Simulation summary

Hg4Te2SeS (I-42m) was studied in r²SCAN+rVV10, where its permittivity at 633 nm (ε1) equals 9.5 and its permittivity at 633 nm (ε2) equals 8.4.